First-principles data

Q: What does r2SCAN+rVV10 give for Mo_i (intralayer) in free-standing monolayer 2H-WS2 (remark: the same atoms are lower as another defect; not checked against measurements)?
A: The neutral-state formation energy with body-centred cubic molybdenum as the reference phase is 5.22 eV.